Calculated properties

r²SCAN ΔSCF on r²SCAN+rVV10 geometries predicts that a surface Mo atom (bonded to 10 Mo, and to Mo of the adsorbate; level with the adsorbate-free surface's top heavy atom) beside reacted Mo(NtBu)2(NMe2)2 (split into C10H24MoN3 (on Mo) and C2H6N (on Mo)) on bare Mo(110) (coverage 0.65 per nm²) (remark: its lab check passed, but had no case like this; other products may be lower) has a binding energy of the Mo 3d5/2 photoemission line (zero at the Fermi level, calibrated using one measured line) of 227.73 eV, a ΔBE(Mo 3d5/2) vs. the substrate peak of -0.17 eV, a ΔBE_initial(Mo 3d5/2) vs. substrate peak of -0.17 eV and a final-state (screening) contribution to the Mo 3d5/2 binding energy shift from the substrate line of 0.00 eV.
PBE0-D3(BJ) gives the gas-phase reaction RhCl3 + NH3 → RhCl2(NH2) + HCl (remark: not checked against measurements; a ground state's spin is unsure) a ΔH<sub>rxn</sub> at 298 K of 1.6 kJ mol⁻¹ and a ΔS(298 K, 1 bar) for the reaction of -7 J/(mol K).
ωB97M-V//ωB97X-D3(BJ) predicts that gaseous NiH2 (name: nickel dihydride) (remark: a ground state's spin is unsure) has a multiplicity of the electronic ground state of 3.
DFT (r2SCAN) gives a vacancy of Si in HfSiO4 in I41/amd (net spin 1 μB at charge -3 and 0 μB at charge -4, in a metastable form at charge -3) (remark: one charge is never the lowest (negative U); an unsure charge correction; such energies were too low in their lab check) a vertical transition energy for radiative electron capture, initial charge state -3 of 3.41 eV, a vertical excitation energy from the defect level to the CBM, initial charge state -4 of 4.82 eV, a vertical luminescence energy for valence-band hole capture, initial defect charge -4 of 1.18 eV and a vertical optical ionization energy, hole to the valence band, initial charge state -3 of 2.58 eV.
PBEsol ΔSCF on r²SCAN geometries gives an N atom (bonded to 5 Ti at 2.00 to 2.15 Å; 2.1 Å from the defect's centre; 1.1 Å into the electrode from the electrode's outer plane that the polarization points towards) (the higher in binding energy of 2 such) at a Ti vacancy (in the electrode's outer plane that the polarization points towards) in a stack of o-phase Hf<sub>0.5</sub>Zr<sub>0.5</sub>O<sub>2</sub> MIM stack (TiN(111) electrodes, O excess of 5.6 atoms nm⁻²) (remark: atoms' shifts narrowly missed their lab check; one small model of the interface; the oxide has a head-to-head domain wall) a defect-induced shift in the N 1s binding energy of the same atom of -0.65 eV, a N 1s initial-state shift referenced to the same atom without the defect of -0.56 eV and a N 1s ΔBE, final-state part (with defect minus without, same atom) of -0.09 eV.
DD-RSH-CAM gives La on In's site in zinc-blende InSb in F-43m a d<sub>NN</sub>(La–Sb) at q = 0 of 3.04 Å and a lanthanum displacement from the lattice site in the 0 charge state of 2.06 Å.
rev-vdW-DF2//r²SCAN+rVV10 predicts that the reaction Si-H* + Ru(EtCp)2 → Si-Ru(EtCp)* + EtCpH (Ru(EtCp)2 = bis(ethylcyclopentadienyl)ruthenium) at a full inhibitor layer of butylphosphonic acid (bound by BuPO3H2 + H* → PC4H10O3* + H2; 5.1 per nm²), less one molecule per cell, on Si(100)-(2×1) with two H per dimer, one on each dimer atom (supercell area of 1.18 nm²) (remark: not checked against measurements; a structure isn't fully relaxed; a surface atom is drawn up, over an unknown barrier; from a constrained structure, not a true saddle; its electronic state is in doubt; other bonds change too) has a ΔE<sub>TS</sub> (vs. separated reactants) of 5.69 eV and a surface reaction barrier starting from the adsorbed state of 6.36 eV.
HSE06 on r²SCAN geometries gives a Zn atom (neighbours O at 1.92, 1.97, 1.97 and 2.09 Å; nearest metal Zn at 2.89 Å; 2.38 Å from the defect) at interstitial H (charge 0; as H on metal; nearest metals Zn at 1.8 Å, Zn at 1.8 Å, Zn at 2.4 Å, Zn at 3.0 Å and Zn at 3.1 Å) in amorphous In-Zn oxide (In:Zn = 1:3) (remark: a learned potential made the glass; the structure isn't a minimum in HSE06; this form is never the stable one in HSE06) a N<sub>s</sub>↑ − N<sub>s</sub>↓ in the atom's PAW sphere of -0.003 electrons, a p contribution to the atom's net spin in its projector augmented-wave (PAW) sphere of -0.004 electrons and a d contribution to the atomic spin moment inside the PAW sphere of 0.002 electrons.
LAK on r²SCAN geometries predicts that an O atom (bonded to 2 Ga and 2 Zn; 2.86 Å from the defect) at an O vacancy (charge 0; the missing O was bonded to 2 Ga and 1 Zn; nearest metals Zn at 1.4 Å, Ga at 1.6 Å, Ga at 2.6 Å, Ga at 3.2 Å and Zn at 3.5 Å) in amorphous InGaZnO<sub>4</sub> generated with a cooling rate of 3 K/ps (remark: such values missed their lab check; a learned potential made the glass) has an oxygen-17 quadrupolar coupling C_Q of 3.74 MHz.
r²SCAN+rVV10 predicts that TiI4 over a complete fcc-hollow H adlayer on Ru(0001) (coverage 0.99 per nm², intact) (remark: not checked against measurements) has an E<sub>ads</sub> (negative for stable adsorption) of -0.72 eV.
DFT (PBEsol) predicts that wurtzite ZnO alloyed with Li and Al at 4.17% and 4.17% of the cation sites, respectively (zero pressure, one Zn<sub>44</sub>Li<sub>2</sub>Al<sub>2</sub>O<sub>48</sub> SQS) (remark: not checked against measurements) has a cell length a of 3.218 Å and a unit-cell dimension along the c axis of 5.191 Å.
DFT (r2SCAN) predicts that B on Ge's site in zinc-blende GeSi in F-43m (ordered model, charge -1) has a distance between B and its 4 nearest Si neighbours of 2.09 Å and a stretching force constant between boron and each of its 4 nearest silicon atoms of 6.1 eV/Å².
r²SCAN+rVV10 gives wurtzite AlN doped with 16.7% Y on the cation sites ((0001) film, ε<sub>xx</sub> = ε<sub>yy</sub> = -3%, single SQS cell (Al<sub>40</sub>Y<sub>8</sub>N<sub>48</sub>)) a mean atomic charge of Al from Bader analysis of 2.49 e, a mean atomic charge of Y from Bader analysis of 1.95 e and a mean atomic charge of N from Bader analysis of -2.40 e.
transition-state theory on ωB97M-V//r²SCAN+rVV10 predicts that dimethylbis(methylcyclopentadienyl)hafnium adsorbed on a full inhibitor layer of butanethiol (bound by BuSH + OH* → C4H9S* + H2O; 3.3 per nm²), less one molecule per cell, on amorphous HfO<sub>2</sub> surface with an OH density of 6.7 nm⁻² (supercell area of 1.19 nm²) (remark: not checked against measurements; one patch of a glass that a learned potential made; with estimated vibrations) has an activation energy for molecular desorption from the Arrhenius equation at 250 °C of 0.90 eV, a base-10 logarithm of the rate constant for desorption of the intact molecule in s⁻¹ at 150 °C of 7.6, a base-10 logarithm of the rate constant for desorption of the intact molecule in s⁻¹ at 250 °C of 9.7 and a base-10 logarithm of the rate constant for desorption of the intact molecule in s⁻¹ at 350 °C of 11.0.
ωB97M-V//ωB97X-D3(BJ) predicts that the gas-phase dissociation C5F10O⁻ → i-C3F7⁻ + CF3CO (parent molecule: perfluoro(3-methyl-2-butanone)) (remark: not checked against measurements) has a D(0 K) of 2.26 eV.
LAK on r²SCAN geometries predicts that an O atom (bonded to 2 In, 1 Ga and 1 Zn at 1.90 to 2.41 Å) in In-Ga-Zn oxide (amorphous, 2:1:1 metal atomic ratio) (quenched structure 2, no defects) (remark: such values missed their lab check; a learned potential made the glass) has an oxygen-17 quadrupolar coupling C_Q of 2.98 MHz.
scalar-relativistic PBE0 predicts that the isolated neutral He–Lu diatomic system (zero of energy at infinitely separated atoms, lowest electronic state obtained) (remark: not checked against measurements) has an energy relative to the separated atoms at R = 2.4 Å of 0.255 eV, an energy relative to the separated atoms at R = 2.6 Å of 0.175 eV, an energy relative to the separated atoms at R = 2.8 Å of 0.117 eV, an energy relative to the separated atoms at R = 3 Å of 0.075 eV and an energy relative to the separated atoms at R = 3.25 Å of 0.040 eV.
ωB97M-V//ωB97X-D3(BJ) gives the gas-phase dissociative electron attachment e⁻ + Ir(Me-amd)(C2H4) → Ir(C2H4) + Me-amd⁻ (Me-amd: N,N'-dimethylacetamidinato) (remark: not checked against measurements) a thermodynamic energy threshold E<sub>thr</sub> at 0 K of 1.91 eV.
optB88-vdW//rev-vdW-DF2 gives Cu(111) with adsorbed CH<sub>2</sub>CHCH (remark: the same calculation in rev-vdW-DF2 missed its lab check) a formation energy relative to CH<sub>4</sub>(g) and H<sub>2</sub>(g) of 3.89 eV.
ωB97M-V//PBE0-D3(BJ) predicts that the gas-phase reaction SiCl3(OtBu) → SiCl3 + OtBu (remark: not checked against measurements) has an enthalpy of bond dissociation at 298 K of 498.1 kJ mol⁻¹, a Gibbs free energy change of the reaction at 298 K and 1 bar of 442 kJ mol⁻¹, a Gibbs free energy change of the reaction at 500 K and 1 bar of 402 kJ mol⁻¹ and a Gibbs free energy change of the reaction at 700 K and 1 bar of 362 kJ mol⁻¹.
hybrid DFT (HSE06) predicts that interstitial Ni in Al7 In1 N8 in Cm (alloy with an ordered atomic arrangement) (remark: a lower state may be missing; less sure for a partly filled d or f shell; the host's gap may be too narrow; this method missed its lab check) has a (1+/2+) level relative to the valence band maximum of 1.84 eV, a (1+/2+) level's depth below the conduction band minimum of 2.71 eV, a (0/1+) level relative to the valence band maximum of 2.99 eV and a (0/1+) level's depth below the conduction band minimum of 1.56 eV.
RPBE//r²SCAN+rVV10 gives the etch reaction ZrF4(s) + 2 H(Me2amd)(g) → ZrF2(Me2amd)2(g) + 2 HF(g) (Me2amd = N,N'-dimethylacetamidinate) of bulk ZrF<sub>4</sub> crystal in C2/c (remark: only r2SCAN+rVV10 has a lab check's verdict) an energy change of the overall reaction per etched atom of 1.79 eV.
PBEsol (partly with r²SCAN force constants) + T-matrix and Boltzmann transport predicts that S on the P site in Ga1 P1 (charge state +1, free-carrier scattering neglected, defect concentration 1 × 10²⁰ cm⁻³) (remark: the same calculation in r2SCAN missed its lab check on dopants that give free carriers; the defect's scattering is probably a little low) has a κ<sub>lat</sub> at 300 K with the defect modeled as a pure force-constant perturbation of 76.9 W m⁻¹ K⁻¹.
LAK on r²SCAN geometries predicts that an O atom (bonded to 3 Ga; 2.93 Å from the defect) at an O vacancy (charge +2; the missing O was bonded to 3 Ga; nearest metals Ga at 2.0 Å, Ga at 2.1 Å, Ga at 2.7 Å, Ga at 3.0 Å and Ga at 3.0 Å) in amorphous Ga2O3 (remark: such values missed their lab check; a learned potential made the glass) has an oxygen-17 quadrupolar coupling C_Q of 5.19 MHz.
RPBE predicts that the Al adatom on Al-terminated D022 Al3Ti(103) (ideal cut, lowest-energy termination) (remark: the same calculation in r2SCAN missed its lab check on pure metals' adatoms; uses lower magnetic states in which it wasn't relaxed; this ideal face wouldn't be stable in equilibrium) has a diffusion barrier E<sub>m</sub> along [010] of 0.80 eV and a barrier height for migration crosswise to [010] of 0.92 eV.
ωB97M-V/SMD//B3LYP-D4 gives the aqueous cleavage of the Al-O bond of Al(OH)2(H2O)-OAl(OH)2(H2O) (a cluster model of Al2O3) by oxalic acid (3 further explicit waters, etchant at 1 mol/L, a path on which the metal first binds the new group) (remark: this method missed its lab check; no saddle was found, so a constrained structure stands in for it; includes the metal's uptake of water; the metal may hold too few waters; forms with a further bridge, which can be much lower, were left out) an electronic energy at the second saddle point (forming Al···O bond) with the separated reactants taken as zero of -96.7 kJ mol⁻¹.
PBE0-D3(BJ) predicts that gaseous RhBr (remark: spin-orbit coupling is treated only roughly) has an energy of the BS singlet above the triplet of 30.0 kJ mol⁻¹.
DFT (PBEsol) gives a 5-atom Ni cluster on bare TiN(111), ending in Ti (lowest heaped or upright form) (remark: includes a change of the slab's own moment; the slab's magnetism may be an artefact) a minimum Ni–Ni distance within the cluster of 2.24 Å, a nearest-neighbour distance to surface Ti of 2.28 Å, an overall charge state of the cluster from Bader charge analysis of -2.82 e, a Hirshfeld net spin population N↑ − N↓ of the cluster of 0.0 μ_B and an E<sub>adh</sub>, frozen free-cluster reference (positive = bound) of 13.54 eV.
r²SCAN+rVV10 gives a top Al atom (originally bonded to 3 N and 3 F) carrying 1 acac (the surface has 1 F fewer) on AlN(0001), with three F for every four top Al atoms (1.33 nm² cell) (remark: the polar slab has an unscreened field) a Bader charge on Al of 2.53 e, a Q<sub>Bader</sub>(ligands, total) of -0.82 e, an outward displacement of the Al atom of -0.13 Å, a shortest aluminum–surface bond length of 1.89 Å and a CN of Al to the surface (remaining bonds, excluding ligands) of 3.
r²SCAN+rVV10 gives one Li atom on suspended single-layer 1H-MoSe<sub>2</sub> with two vertically aligned Se vacancies, one per face (at the top of the penetration barrier) a d<sub>⊥</sub> from the sheet mid-plane of 0.13 Å, a Bader charge of Li of 0.79 e, a Hirshfeld spin moment of Li of 0.03 μ_B, a N↑ − N↓ of 1 μ_B, a d<sub>min</sub>(Li–Mo) of 2.25 Å and a d<sub>min</sub>(Li–Se) of 2.37 Å.
HSE06 on r²SCAN geometries predicts that the four-layer cubic inclusion on (0001) in S1 Zn1 in P6<sub>3</sub>mc (both interfaces combined) (remark: not checked against measurements) has a fault energy per unit area of -12.7 mJ/m².
r²SCAN+rVV10 on r²SCAN geometries gives an extra Na atom in OSG (SiCOH) in which one quarter of the bridges are CH<sub>2</sub> (charge q = 0, average of all cells) (remark: not checked against measurements; the glass is a bond-switching model; charge or spin leaves the guest in some cells) a diffusion barrier for 10 Å of travel starting at the global-minimum site of 0.65 eV.